We ran rev-vdW-DF2 on a sheet of r-BN (R3m) (4 layers) and found that its hole eff. mass (directional harmonic avg.) is 1.067 m₀.